Calculated properties

Q: What does PBE0@PBE give for the (010) surface of lanthanum tantalate (P2/c) (5.7-Å-thick slab)?
A: The calculated lowest direct band-gap energy E_dir is 7.083 eV.

Q: What does HSEsol give for a neutral I-on-Br antisite (IBr) (next to 3 Sn) in Br2 I4 Pb2 Sn1 (P3m1) (36-atom supercell)?
A: The calculated largest E_g near the Fermi energy is 2.625 eV and the calculated occupied-unoccupied gap is 2.625 eV.

Task: estimate the r2SCAN meta-GGA result for a Mn substitutional on Hf (Mn_Hf) in cubic Laves phase HfV2 (substituted fraction x = 1/8).
Answer: cell parameter a 7.223 Å, average of the 16 shortest interatomic distances from the doping site 2.963 Å and volumetric strain based on volume per atom -2.802 %

Task: estimate the DFT-LDA result for the (010) surface of Ge1 Pt2 Si1 (P21/m) (3.7-Å-thick slab) (remark: doubtful: it includes the strain energy of another functional's geometry).
Answer: surface formation energy 1.24 J/m²

Q: What does PET-OMAD-S (machine-learned potential) give for the (10-10) surface of PbS (P63mc) (7.1 Å film) (remark: doubtful)?
A: The surface formation energy is 0.31 J/m².

Q: What does DFT-LDA give for the (110) surface of lithium arsenide (Fm-3m) (10.8-Å-thick slab) (remark: doubtful: it includes the strain energy of another functional's geometry)?
A: The surface formation energy is 0.79 J/m².

Task: estimate the PBE+rVV10L result for Nb2SC MAX phase.
Answer: near-Fermi-level density of states (DOS, window half-width ≈ 0.2 eV) 0.408 states/eV per atom

Q: What does DFT (PBE) give for the (110) surface of HZO (I41/a) (7.1-Å-thick slab)?
A: The CBM depth below vacuum is 2.22 eV.